Compound, Space group, Theory, Compression modulus [GPa]
MgTi₃B₈, "P6/mmm, no. 191", PET-OMAD-S (machine-learned potential), 204